Calculated properties

With MS1, we obtain for Ag2CuSn (space group P4/mmm) a density of states within about 0.4 eV of the Fermi level of 0.286 states/eV per atom.
Calculations on a neutral vacancy on the Mo sublattice (next to 2 Cr, 8 Ir and 2 Mo) in Mo2CrIr5 (space group Amm2) (32-atom cell) with DFT-PBEsol yield a density of states within about 0.4 eV of the Fermi level of 0.762 states/eV per atom.
With DFT-r2SCAN, we obtain for Zr3AlCN (space group P-3m1) a density of states within about 0.4 eV of the Fermi level of 0.362 states/eV per atom.
With DFT-PBEsol, we obtain for CaY2Cu (space group P4/mmm) a density of states within about 0.4 eV of the Fermi level of 1.261 states/eV per atom.